First-principles data

Task: estimate the HSE06 result for Ga-vacancy defect near the interface of a pseudomorphically strained Al₀.₅Ga₀.₅N epilayer on GaN(0001) (1.0 Å into the Al₀.₅Ga₀.₅N from interface 2, the N-face (0001̄) of GaN against Al₀.₅Ga₀.₅N, site bonded to 4 N) (remark: one site in one model; the defect moves or rebonds away from this site).
Answer: net spin magnetic moment in charge state +3 0.00 Bohr magnetons and shortest N–N internuclear distance across the vacancy with defect charge q = +3 1.25 Å

Q: What does RPBE//rev-vdW-DF2 give for *MoN(PF₃)₂ → *MoN(PF₃) + *PF₃ on β-Mo₂N(001) (Mo/N-terminated) (remark: this method puts whole depositions too far uphill; a ligand is bound by another atom than usual)?
A: The reaction energy relative to isolated adsorbed species, without coadsorbate interactions is -0.04 eV.

Task: estimate the r2SCAN result for W-substituted R3m InGaZnO₄ (In-site fraction 4%, dopant density 4.9×10²⁰ cm⁻³) (Ga and Zn in separate layers, periodic neutral dopants, undoped r2SCAN lattice, site symmetry 3m, no SOC) (remark: not checked against measurements; dopant states pin the Fermi level, so the carrier count is an estimate).
Answer: percentage contribution of tungsten to the conduction band minimum (CBM) 4.7 % and conduction-band-edge spin splitting ΔEc (minority − majority) 0.042 eV

Q: What does optB88-vdW//rev-vdW-DF2 give for CN adspecies on the Al termination of Ni₂Al₃(101̄1) (remark: the same calculation in rev-vdW-DF2 missed its lab check)?
A: The formation energy referenced to gas-phase CH₄, NH₃ and H₂ is 1.46 eV.

Q: What does r2SCAN on r2SCAN+rVV10 geometries give for γ-InSe (R3m) with Cd on 3.12% of the In sites (5.3×10²⁰ cm⁻³) (bulk layered crystal, periodic array of neutral dopants, site beside 3 Se and 1 In (in its layer's lower half, along z), at the undoped r2SCAN+rVV10 lattice, site symmetry 3m) (remark: the same calculation in HSE06 missed its lab check; another form is close in energy, and other methods may prefer it)?
A: The SOC-induced change in optical effective mass (undoped host, rigid bands, same hole concentration) is 1 %.

Task: estimate the HSE06 on r2SCAN+rVV10 geometries result for polar orthorhombic (Pca21) Hf0.25Zr0.75O2 with Si on 3.12% of the cation sites (stress-free, one quasi-random Zr24Hf7SiO64 cell) (remark: not checked against measurements).
Answer: theoretical energy gap (counting any defect levels) 5.56 eV

Q: What does HSE06 on r2SCAN geometries give for an O atom (bonded to 2 In and 2 Ga; 3.72 Å from the defect) at an O vacancy with two H 2.1 and 4.1 Å away (charge +2; as one H on metal and a hydroxyl; the missing O was bonded to 1 In and 2 Ga; the metals nearest to the vacant site are Ga at 2.4 Å, In at 2.5 Å, Ga at 2.6 Å, In at 3.2 Å and In at 3.3 Å) in amorphous In-Ga-Zn oxide (In:Ga:Zn = 3:2:1) (remark: such values missed their lab check; a learned potential made the glass)?
A: The electric quadrupole coupling constant C_Q of the O-17 nucleus is 2.74 MHz.

Q: What does r2SCAN+rVV10 give for the band of the antisymmetric deformation of CH3 bonded to C (mixed with the scissor of CH2 bonded to C and Rh; the lower in wavenumber of 2 such; one mode per cell) at the reacting site after the step ZnEt2 → ZnEt* + Et* on bare Rh(111) (1.0 nm² cell) (remark: such values missed their lab check in r2SCAN+rVV10; the product may have lower forms)?
A: The wave number (harmonic) is 1412 cm⁻¹ and the harmonic wavenumber ν̃ of the deuterated analogue (D instead of H) is 1016 cm⁻¹.

Task: estimate the harmonic transition-state theory on RPBE//rev-vdW-DF2 result for the elementary step SiH₃Cl(ads) → SiH₃(ads) + Cl(ads) on CO-precovered (5.7 nm⁻²) δ-Ni₂Si(100) with Ni termination, indexed in the b < a < c setting (A = 1.05 nm²) (remark: the layer rearranges into a higher form than its reference, and a lower one may exist; the barrier may be too high, as the path starts above the reactants' lowest state; no saddle was found on the path).
Answer: log10 kb (s⁻¹ per site, unit coverages) at 300 °C 4.6

Task: estimate the r2SCAN result for hexagonal VSi₂ in P6₂22, No. 180 (C40, tension ∥ [0001], all other σij = 0) (remark: not checked against measurements; run without spin, though a magnetic state lies lower at the highest stress).
Answer: engineering tensile strain at peak stress 20 %

Task: estimate the harmonic transition-state theory on r2SCAN+rVV10//rev-vdW-DF2 result for the reaction Al(N(CH3)2)3* → Al(N(CH3)2)2* + N(CH3)2* on Al/Ni-terminated NiAl(110) precovered with 3.0 (EtCp) per nm² (A = 1.64 nm²) (remark: the same calculation in rev-vdW-DF2 missed its lab check on clean surfaces' barriers; the layer rearranges into a higher form than its reference, and a lower one may exist; may be too fast, as any rise to the separated fragments isn't counted).
Answer: log10 of the reactive uptake coefficient at 300 °C, excluding site blocking by the layer -17.5

Q: What does r2SCAN+rVV10//rev-vdW-DF2 give for the CHCO* fragmentation step giving CH* + CO* on an Ir(100) slab (remark: not checked against measurements)?
A: The reaction energy relative to isolated adsorbed species, without coadsorbate interactions is -1.47 eV.

Task: estimate the r2SCAN-D4//ωB97X-D3(BJ) result for the ligand-exchange pathway from AlF₃ + SiCl(CH₃)₃ to AlClF₂ + SiF(CH₃)₃ in the gas phase (remark: not checked against measurements; the saddle lies below the separated products).
Answer: enthalpic barrier at 298 K from infinitely separated reactants along the singlet reaction path -29.5 kJ/mol

Task: estimate the r2SCAN result for SiC in F-43m (in tension along [211], other stresses relaxed).
Answer: transverse strain ε_[011̄] under an applied tensile strain of 1% -0.2 %, transverse strain ε_[011̄] under an applied tensile strain of 2.5% -0.4 %, transverse strain ε_[011̄] under an applied tensile strain of 5% -0.8 %, transverse strain ε_[011̄] under an applied tensile strain of 7.5% -1.0 %, transverse strain ε_[011̄] under an applied tensile strain of 10% -1.2 % and transverse strain ε_[011̄] under an applied tensile strain of 12.5% -1.3 %

Q: What does HSE06 on r2SCAN geometries give for α-Ga2O3 (R-3c) with Zr on 3.12% of the Ga sites (1.3×10²¹ cm⁻³) (periodic array of neutral dopants, at the undoped r2SCAN lattice, no spin-orbit coupling) (remark: not checked against measurements)?
A: The Fermi level relative to the conduction band minimum is 1.285 eV.

Q: What does PBE0-D3(BJ)//ωB97X-D3(BJ) give for the gas-phase dissociative ionization e⁻ + SbH2(NMe2) → SbH2 + NMe2⁺ (rearranged) + 2 e⁻ (remark: not checked against measurements)?
A: The thermochemical reaction threshold ΔE(0 K) is 7.82 eV.